Computed values

BEEF-vdW gives HoPdGa4 (space group Cmcm) a ΔE_f of -0.5 eV/atom.

HSE06 hybrid DFT gives beta-tin tetraborate a ΔE_f of -2.3 eV/atom.

r²SCAN+rVV10 gives Cs2CaBr4 (space group I4/mmm) a rigidity modulus of 7 GPa and a Young's modulus of 19 GPa.

rev-vdW-DF2 gives TiSe5 (space group Cmcm) a net spin moment of 0.0 μB per atom.

r2SCAN meta-GGA gives V6MoMn (space group P4/mmm) a volumetric mass density of 7.12 g/cm³, an energy above the lowest-energy combination of other phases of 45 meV/atom, a cohesive energy per atom of 4.67 eV/atom and a density of states at the Fermi energy of 1.11 per eV per atom.

r²SCAN+rVV10 gives the (331) surface of Sc2OsRh (space group Fm-3m) an E_surf of 2.5 J m-2.

r2SCAN meta-GGA gives Sc3CS2 (space group Immm) a ΔE_f of -1.7 eV/atom.

r²SCAN+rVV10 gives a (201)-oriented surface of Ag2SnTe2Se (space group Cmc21) (remark: perhaps lowered by a distortion) an E_surf of 0.4 J m-2.

r²SCAN+U gives Lu24Cu7WO48 (space group P1) a maximum local moment m_max of 0.66 Bohr magnetons, a volume magnetization μ_0M of 0.01 T and a ferromagnetic stabilization energy relative to the lowest competing magnetic order of 4 meV per magnetic atom.

r²SCAN+rVV10 gives a (10-10)-oriented surface of AuScO2 (space group P63/mmc) a CBM depth below vacuum (semi-local functional) of 3.05 eV and an ionization energy (IE) calculated with a semilocal XC functional of 5.25 eV.

r2SCAN meta-GGA predicts that a (110)-oriented surface of Hf2TcOs (space group Fm-3m) has a workfunction of 4.4 eV.

r²SCAN, against HSE06's band edges gives Cu on Mg's site in Mg3V2O8 (space group Cmce) a donor energy level below the bottom of the conduction band of 3.54 eV, an acceptor ionization energy ΔE_A from the valence band edge of 3.14 eV, a min(E_T − E_V, E_C − E_T) for the deepest defect level of 1.82 eV, a defect luminescence band maximum of 2.59 eV and a classical carrier capture barrier ΔE_b of 3.05 eV.

RPBE predicts that a (10-10)-oriented surface of hexagonal tungsten carbide has a H adsorption energy (RPBE) of -1.35 eV.

r²SCAN+rVV10 gives a (312)-oriented surface of CdZn4S5 (space group I-4) an ionization energy (IE) calculated with a semilocal XC functional of 6.33 eV and a CBM depth below vacuum (semi-local functional) of 3.95 eV.

evGW0 gives Sr4(CN2)N2 (space group Pnma) a theoretical band gap of 2.5 eV.

r²SCANh predicts that Ba16Te7SO40 (space group P-1) has a theoretical E_g (with SOC) of 3.77 eV, a volumetric mass density of 6.33 g/cm³ and an energy above the lowest-energy combination of other phases of 124 meV/atom.

r2SCAN meta-GGA predicts that Sr2Sb2O7 (space group Imma) has a self-trapped hole level depth of 1.53 eV and a STH binding energy of 0.48 eV.

r2SCAN meta-GGA gives a (101)-oriented surface of Ba3NbO6 (space group P1) (different surface termination) (remark: may be polar) an E_surf of 0.7 J m-2.

r2SCAN meta-GGA gives the (01-18) surface of TiV2C2 (space group R-3m) a workfunction of 3.9 eV.

r²SCAN+rVV10 gives a (130)-oriented surface of K3Hg8In3 (space group Immm) an E_surf of 0.5 J m-2.

r2SCAN meta-GGA predicts that MgAlH5 (space group C2221) has a net spin moment of 0.0 μB per atom.

r²SCAN+rVV10 predicts that a (102)-oriented surface of Sr5Sn2Bi (space group I4/mcm) has an E_surf of 0.7 J m-2.

r²SCAN+rVV10 predicts that Mg3CdS4 (space group Cmmm) has a volumetric mass density of 3.59 g/cm³, an energy above the lowest-energy combination of other phases of 30 meV/atom and a cohesive energy per atom of 3.82 eV/atom.

As measured, Na2Ca2(CO3)3 (Amm2) has a density of 2.6 g/cm³ (shortite, microbalance). r²SCAN+rVV10 gives Na2Ca2(CO3)3 (space group Amm2) a volumetric mass density of 2.68 g/cm³, an energy above the lowest-energy combination of other phases of -10 meV/atom and a cohesive energy per atom of 5.74 eV/atom.